When Sc$_{2}$Ti$_{2}$CBi$_{2}$ (space group I4/mmm, #139) is calculated with r2SCAN, the log moment slope with log volume is 4.59 and the hydrostatic bulk modulus is 75.3 GPa.